Calculated properties

Q: What does r²SCAN+rVV10 give for a (10-1)-oriented surface of Nb2Se9 (#2) (Se-terminated, with Se and Se beneath)?
A: The outward relaxation of surface Se atoms relative to the slab center is 0.01 Å.

Q: What does r2SCAN meta-GGA give for a (10-14)-oriented surface of Pb3(AsO4)2 (#166) (O-terminated, with 2 O, As and Pb beneath, from the bulk band edges)?
A: The conduction band minimum below the vacuum level is 3.81 eV.

Task: estimate the r²SCAN+rVV10 with HSE06 band edges result for interstitial H in ZrMo2O8 (#12) (remark: further charges may be stable).
Answer: unpaired electron count at charge +1 0.00 and unpaired electron count at charge 0 1

Task: estimate the r2SCAN meta-GGA result for a (001)-oriented surface of Cs2TeO4 (#62) (O-terminated, with CsTeO beneath, from the bulk band edges).
Answer: conduction band minimum below the vacuum level 3.50 eV

Q: What does r²SCAN+rVV10 give for a disordered solid solution of CdxPb1−xSe (x = 0.75) (#186) (remark: The cell didn't keep the structure that is given, since its atoms moved up to 1.0 Å from their sites, so its values are those of a distorted form)?
A: The cell volume per atom is 29.7 A^3/atom.

Q: What does r²SCAN with HSE06 band edges give for Ho on W's site in WO3 (P-421m) (remark: The perfect crystal gains by a distortion that a defect or a carrier set off in another calculation, so it is probably unstable at 0 K, and these numbers are for the undistorted form; 4f levels left out)?
A: The E(0/+) - E_VBM is 0.33 eV and the E_CBM - E(0/+) is 2.14 eV.

Q: What does r2SCAN meta-GGA give for a (001)-oriented surface of CeErS3 (#11) (S-terminated, with Er beneath)?
A: The work function Φ is 4.18 eV.

Task: estimate the r²SCAN+rVV10 with HSE06 band edges result for Al on S's site in MgAl2S4 (R-3m) (site 6c at 0 0 0.12, in the growth that favours it most).
Answer: defect formation energy of the +1 charge state for E_F at the valence band edge 1.52 eV, defect formation energy of the -1 charge state for E_F at the valence band edge 4.91 eV, defect formation energy of the -2 charge state for E_F at the valence band edge 7.65 eV and defect formation energy of the -3 charge state for E_F at the valence band edge 10.22 eV